First-principles data

Task: estimate the ωB97X-D3(BJ) result for the gas-phase addition MoOF4 + BH3 → MoH(BH2O)F4 (remark: a species has a lower, rearranged form).
Answer: Δ_rS(298 K, 1 bar) -125.7 J/(mol K) and zero-point energy difference (products minus reactants) 12.3 kJ mol⁻¹